[DFT (r2SCAN)] ScZnIn in P63/mmc: 5p-projected electron count per In site in the occupied bands = 3.0, band center ε_5p − EF of occupied In states = -2.70 eV
[r2SCAN+rVV10] TlIn3Br4 in Cmmm, no. 65: 4p-projected electron count per Br site in the occupied bands = 5.3, bromine 4p band centre (filled states only, valence band top at zero) = -3.26 eV
[DFT (r2SCAN)] Hf3O in R32, no. 155: 5d-projected electron count per Hf site in the occupied bands = 2.9, band center ε_5d − EF of occupied Hf states = -2.00 eV, 2p-projected electron count per O site in the occupied bands = 4.8, band center ε_2p − EF of occupied O states = -7.63 eV
[DFT (r2SCAN)] Ba2GeO4 in Pna21, no. 33: 2p-projected electron count per O site in the occupied bands = 5.2, oxygen 2p band centre (filled states only, valence band top at zero) = -1.32 eV